Q: What does r2SCAN give for Nd2Fe15Al2 [R-3m]?
A: The distance between nearest iron atoms is 2.47 Å, the distance between nearest aluminum atoms is 2.59 Å and the closest Nd–Al contact distance is 3.10 Å.

Q: What does r2SCAN+U+rVV10 give for VF₄ [Cmmm]?
A: The closest V–F contact distance is 1.73 Å.